{"compound": "Pd grain-boundary diffusion in fcc Au along the Σ5 (310)[001] symmetric tilt boundary", "method": "DFT-PBEsol", "remark": "the same calculation in r2SCAN missed its lab check; may depend on the cell's width", "relative energy of the Pd interstitial or interstitialcy, referenced to the most stable Pd state there [eV]": 0.94}